DFT results

KNd12Co12Si12 (space group Cmmm) by r²SCAN+rVV10 (remark: 4f moments left out) → total magnetic moment per atom 0.00 μB/atom
Pb14GdAgS16 (space group R-3m) by r²SCAN+rVV10 (remark: the magnetic order is undecided) → total magnetic moment per atom 0.22 μB/atom
Li13Zn11N12 (space group P1) by r²SCAN → total magnetic moment per atom 0.00 μB/atom
Cs2Pd4Al3Ge2 (space group P-3m1) by r²SCAN+rVV10 → total magnetic moment per atom 0.00 μB/atom
SmAgS2 (space group I41md) by r²SCAN (remark: 4f moments left out) → total magnetic moment per atom 0.00 μB/atom
HfZr2WC4 (space group R-3m) by r²SCAN → total magnetic moment per atom 0.00 μB/atom
Cs3Ga3Te2S4 (space group C2/c) by r²SCAN → total magnetic moment per atom 0.00 μB/atom
Sc2W7 (space group I4/mmm) by r²SCAN+rVV10 → total magnetic moment per atom 0.00 μB/atom